First-principles data

compound  space group  system  functional  remark  result
amorphous In-Ga-Zn oxide (In:Ga:Zn = 1:1:4)  -  O atom (bonded to 1 Ga and 2 Zn; 2.79 Å from the defect) at interstitial H (charge -1; as H on metal; nearest metals In at 1.8 Å, Ga at 2.4 Å, Zn at 2.6 Å, Zn at 2.7 Å and Ga at 3.3 Å)  r2SCAN  such values missed their lab check; a learned potential made the glass; usually not the lowest form at this charge  quadrupole coupling C_Q of ¹⁷O 4.65 MHz; field-gradient asymmetry η 0.34
the second transition state in the aqueous cleavage of the Si-C bond of Si(OH)3-CH2SiH3 (a cluster model of SiC or SiCO) by water (helped by ethylenediamine)  -  3 further explicit waters, etchant at 1 mol/L, associative path; at this point: Si-C breaks and H transfer  ωB97M-V/SMD//B3LYP-D4  -  Si-C Wiberg bond order (bond to the leaving group) 0.17; intrinsic atomic orbital charge on the central Si 1.88 e; intrinsic atomic orbital charge on the leaving C -1.25 e
Si vacancy near the interface of SiO2 on 4H-SiC(11-20)  -  6.8 Å into the 4H-SiC from interface 2, at a site bonded to 4 C, Fermi level at the VBM of 4H-SiC, against Si  r2SCAN  one site in one model; not checked against measurements  formation energy (charge -1) 8.55 eV; formation energy (charge -2) 10.63 eV; formation energy (charge -3) 12.98 eV; formation energy (charge -4) 15.83 eV
polar orthorhombic HfO2  Pca2_1, No. 29  Hf-site Ti  DD-RSH-CAM  this method missed its lab check on levels  zero phonon line (hole capture at charge -1) 4.15 eV; relaxation energy (hole capture at charge -1) 1.15 eV; mean phonon energy (hole capture at charge -1) 70 meV; lower bound on the Huang Rhys factor (hole capture at charge -1) 16.4; classical barrier to nonradiative capture (hole capture at charge -1) 1.96 eV; emission peak if radiative (hole capture at charge -1) 3.00 eV
Co(0001) surface, no adsorbates or surface termination groups  -  reaction MoO2Cl2 → MoOCl2* + O* (dissociative adsorption), 0.84 nm² cell  r2SCAN+rVV10  not checked against measurements; other bonds change too  reaction energy (from the separated reactants to the product) -2.20 eV
O vacancy with added N near the amorphous HfO2/amorphous InGaZn4O7 interface  -  6.7 Å into the amorphous InGaZn4O7 from interface 1  HSE06  one site in one model  net spin moment (charge state +1) 0.00 μB; length of the N atom's shortest bond, to O (charge state +1) 1.521 Å; intrinsic atomic orbital (IAO) charge of the N atom (charge state +1) -0.72 e
Ni(OH)⁺ + OH + 2e⁻ channel in electron ionization of gas-phase Ni(OH)2  -  -  r2SCAN-D4//ωB97X-D3(BJ)  not checked against measurements  thermochemical threshold energy at 0 K 12.53 eV
α-cristobalite SiO2(101) with 4.9 F atoms per nm²  -  ligand transfer F* + Al(CH3)3 → CH3* + AlF(CH3)2, which hands CH3 to a top Si atom (originally bonded to 3 O and 1 F), 1.63 nm² cell  RPBE//r2SCAN+rVV10  r2SCAN+rVV10 missed its lab check on barriers; a higher saddle may lie on the way  activation barrier (from the adsorbed state) 0.79 eV; transition-state energy (relative to the separated reactants) 0.96 eV; reverse barrier (from the adsorbed products) 1.48 eV; overall barrier (largest rise from any state to a later one, desorption included) 0.96 eV
P42/nmc-phase HfO2 whose cation sites are 12.5% La and whose O sites are 3.12% vacant, the vacancies compensating the dopant  -  clamped to the polar phase's (111) plane at +2% biaxial strain, in its own lowest orientation, one quasi-random Hf28La4O62 cell  LDA  the same calculation in r2SCAN+rVV10 missed its lab check; the tetragonal cell is distorted, and is tetragonal only on average  mean static permittivity (at fixed strain) 26.0; static permittivity normal to the film (at fixed strain, with its fourfold axis at about 55° to the film's normal) 24.8; lowest principal static permittivity (at fixed strain) 24.5; middle principal static permittivity (at fixed strain) 24.9; highest principal static permittivity (at fixed strain) 28.5
orthorhombic (oIII, Pca2_1) Hf0.5Zr0.5O2 with 1.56% of its oxygen sites left vacant without charge compensation  -  clamped to the polar phase's (001) plane at -2% biaxial strain, in its own lowest orientation, one quasi-random Hf16Zr16O63 cell  r2SCAN+rVV10  -  mean Bader charge of Hf 2.73 e; mean Bader charge of Zr 2.61 e; mean Bader charge of O -1.36 e
non-crystalline InGaZnO4  -  reaction Ga-O + HF → Ga-F + H-O of one molecule with one Ga-O bond, lowest found in a search over such bonds  rev-vdW-DF2 on r2SCAN+rVV10 geometries  the same calculation in r2SCAN+rVV10 missed its lab check on reaction energies; a learned potential made the glass; the search is unsure in glasses with a metal; the attacked bond doesn't fully break  reaction energy (from the free gas and the empty glass, negative if favourable) -1.05 eV
fluorite-type CoSi2  Fm-3m  r2SCAN structure  PBEsol  -  mean Fermi velocity 7.85 ×10⁵ m/s
two-atom system of uncharged Ti and Ba in free space  -  lowest electronic state found, spin-unrestricted  scalar-relativistic r2SCAN  -  net number of unpaired spins (2.4 Å apart) 4; net number of unpaired spins (2.6 Å apart) 4
2H-WSe2 (P63/mmc) with a substitutional Ta_W density of 6.7×10²⁰ cm⁻³ (4.17% of the W sublattice)  -  bulk layered crystal, periodic array of neutral dopants, at the undoped r2SCAN+rVV10 lattice, no spin-orbit coupling  LAK on r2SCAN+rVV10 geometries  not checked against measurements  band velocity relative to the undoped band's (corrected for the array's band folding, at the Fermi surface) 0.95; spectral weight kept by the unfolded band (at the Fermi surface) 84 %; share of the band on Ta (at the Fermi surface) 6.2 %; share of the band on the replaced atom before doping (at the Fermi surface) 3.1 %
HF + Si(OH)2(OSiH3)(CH2SiH3) → SiH3(OH) + SiF(OH)2(CH2SiH3) (in water)  -  undissociated molecules at 1 mol/L in pure water, no explicit solvent  DLPNO-CCSD(T)/CBS//B3LYP-D4 plus ωB97M-V/SMD solvation  checked against only a few measurements; the continuum hydrates HF too weakly  Gibbs energy of reaction at 25 °C -30.5 kJ/mol
cubic C  Fd-3m, No. 227  defect pair of substitutional B and substitutional B, in its lowest form at each charge  r2SCAN  the pair may not be bound  lowest principal value of the elastic dipole (positive if it expands the crystal) (charge -2, Fermi level at the valence band top) 10.6 eV; middle principal value of the elastic dipole (positive if it expands the crystal) (charge -2, Fermi level at the valence band top) 10.6 eV; highest principal value of the elastic dipole (positive if it expands the crystal) (charge -2, Fermi level at the valence band top) 10.9 eV
stack of α-In2Se3 (fourfold side down), α-In2Se3 (fourfold side up) and α-In2Se3 (fourfold side down) (bottom to top) in AbBcA CbAaC BcCaB stacking  -  sites lettered from the bottom, anions in capitals  optB86b-vdW  not checked against measurements  mean electrostatic potential at layer 2's atoms minus layer 1's (from the bottom) -26.0 mV; mean electrostatic potential at layer 3's atoms minus layer 2's (from the bottom) -6.1 mV
V_O defect in the interface region of a-Al2O3 on a-InGaZnO4  -  2.4 Å into the amorphous InGaZnO4 from interface 1, at a site bonded to 2 Ga + 1 Zn  HSE06  one site in one model  net spin moment (charge state 0) 0.00 μB; shortest distance across the vacancy, Ga-Zn (charge state 0) 2.50 Å
CuAu-I ordered InGaAs2  -  In-on-As antisite defect, net spin 1 μB at charge +1 and 0 μB at charge 0  DD-r2SCAN  -  transition level above valence band (+1/0) 0.22 eV; transition level below conduction band (+1/0) 0.43 eV
gas-phase dissociative electron attachment e⁻ + B(OMe)2 → B(OMe) + OCH3⁻  -  -  r2SCAN-D4//ωB97X-D3(BJ)  not checked against measurements  thermochemical threshold energy at 0 K 2.38 eV
reaction NiCl2(OH2)(g) + e⁻ → NiCl2⁻(g) + H2O⁺(g) + e⁻  -  -  ωB97M-V//ωB97X-D3(BJ)  not checked against measurements  thermochemical threshold energy at 0 K 10.29 eV
adsorbed SiH3CH3 on Si-terminated tetragonal WSi2(112)  -  -  detailed balance with unit sticking on r2SCAN+rVV10//rev-vdW-DF2  the same calculation in rev-vdW-DF2 missed its lab check on binding energies  log10 of the desorption rate constant in s⁻¹ (200 °C) 11.7; log10 of the desorption rate constant in s⁻¹ (300 °C) 12.1; log10 of the desorption rate constant in s⁻¹ (400 °C) 12.4
Ru(0001) surface, no adsorbates or surface termination groups  -  reaction BH3 → BH2* + H* (dissociative adsorption), 1.01 nm² cell  rev-vdW-DF2//r2SCAN+rVV10  not checked against measurements  adsorption energy before reaction (negative if bound) -2.95 eV; reaction energy (from the separated reactants to the product) -2.85 eV
tetragonal (P42/nmc) HfO2 with Bi on 12.5% of the cation sites and compensating vacancies on 3.12% of the O sites  -  stress-free, one quasi-random Hf28Bi4O62 cell  HSE06 on r2SCAN+rVV10 geometries  not checked against measurements; the tetragonal cell is distorted, and is tetragonal only on average  highest filled level relative to the polar Pca21 phase's (aligned at the anions) -0.35 eV; lowest empty level relative to the polar Pca21 phase's (aligned at the anions) 0.47 eV
decomposition step of surface-bound cyclic C(C)CHCHCHCH to cyclic C(C)CCHCHCH plus adsorbed H on Rh(111)  -  -  r2SCAN+rVV10//rev-vdW-DF2  not checked against measurements; the slab's lower magnetic state isn't used  reaction energy (each species adsorbed separately) 0.61 eV
the gas-phase dissociative ionization e⁻ + BFI2 → BFI⁺ + I + 2 e⁻  -  -  r2SCAN-D4//ωB97X-D3(BJ)  not checked against measurements  thermochemical threshold energy at 0 K 10.86 eV
gas-phase reaction B(OMe)3 + H2S → B(OMe)2(SH) + MeOH  -  -  PBE0-D3(BJ)  -  magnitude of the transition state's imaginary frequency 779 cm-1; S-H distance in the transition state (breaking bond) 1.725 Å; B-O distance in the transition state (breaking bond) 1.522 Å; O-H distance in the transition state (forming bond) 1.135 Å; B-S distance in the transition state (forming bond) 2.365 Å
reaction Al(N(CH3)2)(CH3)* → Al(N(CH3)2)* + CH3* on Mo(110)  -  -  rev-vdW-DF2  this method puts whole depositions too far uphill  reaction energy (each species adsorbed separately) -0.20 eV
bixbyite Y2O3  -  oxygen divacancy, charge +1, spin 1/2, about C2 symmetry, nucleus: O with 4 Y at 2.25 to 2.36 Å, 4.72 Å from the atom with the most spin, mean of 2 alike  PBEsol on HSE06 geometries  -  isotropic ¹⁷O hyperfine coupling a -2.67 MHz; axial ¹⁷O hyperfine coupling b (A∥ = a + 2b) -0.88 MHz; quadrupole coupling eQVzz/h of ¹⁷O 0.49 MHz; net spin on the atom (in its Voronoi cell) 0.017 electrons
the gas-phase dissociative electron attachment e⁻ + HfCp2Cl → HfCpCl + Cp⁻  -  -  PBE0-D3(BJ)//ωB97X-D3(BJ)  not checked against measurements; a ground state's spin is unsure  thermochemical threshold energy at 0 K 2.81 eV
atomic Rh adlayer on Al/Rh-terminated RhAl(110)  -  1.01 nm² cell  optB88-vdW//rev-vdW-DF2  not checked against measurements  mean formation energy per adsorbate (1.0 per nm², against Rh(s)) 0.93 eV; mean formation energy per adsorbate (15.8 per nm², against Rh(s)) 0.23 eV
asymmetric 81° grain boundary (5 -2 2)/(-9 5 -6) in L10 TiAl  -  -  r2SCAN  without spin, though a magnetic state lies lower  radius of the largest interstitial hole, to the nearest nucleus 2.32 Å